Calculated properties

Fe3C [P6322], neutral B interstitial, 24-atom cell, from the pure elements / r2SCAN / defect formation enthalpy ΔHf: 1.29 eV
TiMoAl₂ [Imm2, no. 44], (100) surface plane, 12.2 Å film / HSEsol / average DOS within approximately ±0.2 eV of the Fermi level: 0.444 states/eV per atom
InAlSe2 [P-1], (100) surface, 14.8 Å film / HSE06 / calculated band-gap energy: 1.45 eV
Sc4InAlN6 [Pmm2], neutral N vacancy (site 2 of 6), 48-atom cell / r2SCAN / average outward breathing displacement of the defect's nearest neighbours: 0.074 Å / maximum host-atom displacement: 0.079 Å